{"compound": "gaseous NbH2", "system": "name: niobium dihydride", "method": "PBE0-D3(BJ)//ωB97X-D3(BJ)", "remark": "the doublet is spin-contaminated, so the true gap may differ much", "electronic energy of the doublet relative to the quartet [eV]": 0.54}